crystal; symmetry; case; observed; theory; remark; E_f [eV atom⁻¹]
ZnSnO3; R3m; -; -; r²SCAN+D3(BJ); -; -1.6
molybdenum monophosphide (MoP); P63/mmc, no. 194; starting from the P63/mmc structure; -; PBEsol; -; -0.7
Li4AsCl; R-3m, no. 166; -; -; PET-OMat-S (machine-learned potential); -; -1.0
VZn2Al; P4/mmm, no. 123; -; -; PBEsol; -; -0.2
LaYAl2O6; R32; -; -; SevenNet-0+D3(BJ) (machine-learned potential); -; -3.4
Cu3In3Sn2; P4mm; -; -; RPBE; doubtful: it includes the strain energy of another functional's geometry; 0.2
MgIn2GeO6; P-6m2, no. 187; -; -; LDA; -; -2.1
lead zirconate titanate 50/50 (Pb2ZrTiO6); Pmm2, no. 25; -; -; PBE; -; -2.4
CaInCo2Al8; Cmmm, no. 65; -; -; MACE-MPA-0 (machine-learned potential); -; -0.3
Sc2GaY3N6; Cm, no. 8; -; -; PET-MAD-S 1.6+D3(BJ) (machine-learned potential); -; -1.8
germanium monoselenide (GeSe); P63mc, no. 186; -; GeSe (Pnma): formation enthalpy -50.3 kJ/mol (298.15 K); r²SCAN+rVV10; doubtful: it includes the strain energy of another functional's geometry; 0.0
Ag3Cu3Sn2; Pm, no. 6; -; -; PBE; -; 0.1
Mg3ZnO4; Cmmm; -; -; SevenNet-0 (machine-learned potential); -; -2.4
KLaNb2O6; P4/mmm, no. 123; -; -; SCAN; doubtful: it includes the strain energy of another functional's geometry; -3.0
Ho5NiAg3; P63/mcm, no. 193; -; -; PBE; -; -0.3
Ga4Te3Se; P3m1, no. 156; -; -; r2SCAN; doubtful: it includes the strain energy of another functional's geometry; -0.5
BaTi2Sb2S; P4/mmm; -; -; PBEsol; -; -1.0
Ga3AlO6; R3, no. 146; -; -; revTPSS; doubtful: it includes the strain energy of another functional's geometry; -2.2
MnCoPt3Ni3; P-4m2, no. 115; -; -; r2SCAN; doubtful: it includes the strain energy of another functional's geometry; -0.3
brownmillerite Sr2In2O5; Ima2, no. 46; -; -; SevenNet-0+D3(BJ) (machine-learned potential); -; -2.2
anatase (titania); -; -; formation enthalpy -939.7 kJ/mol (anatase, 298 K); SevenNet-l3i5 (machine-learned potential); -; -3.0
B3NPAs; P3m1, no. 156; -; -; r2SCAN; -; -0.1
TiRu2Al; P4/mmm, no. 123; -; -; PET-MAD-S 1.6 (machine-learned potential); -; -0.8
In2GaN3; I4/mmm; -; -; PET-OMat-S (machine-learned potential); -; 0.2
NaLaHfTiO6; F-43m, no. 216; -; -; r2SCAN; -; -3.4
LiLaSn2O6; I-42m, no. 121; -; -; RPBE; doubtful: it includes the strain energy of another functional's geometry; -1.9
Cd4SSe2Te; P3m1, no. 156; -; -; LDA; -; -0.5
Sr3Ti2SnO9; P4/mmm; -; -; AM05; doubtful: it includes the strain energy of another functional's geometry; -3.0
CsKNb2O6; P4/mmm; -; -; PBE; doubtful: it includes the strain energy of another functional's geometry; -2.4
SrCaPbFeO6; F-43m, no. 216; -; -; PBEsol; doubtful: it includes the strain energy of another functional's geometry; -1.8
WMoSTe3; P-3m1, no. 164; -; -; SevenNet-l3i5 (machine-learned potential); doubtful: it includes the strain energy of another functional's geometry; -0.3
Bi2O2ICl; Pmn21, no. 31; -; -; MACE-MPA-0+D3(BJ) (machine-learned potential); -; -1.3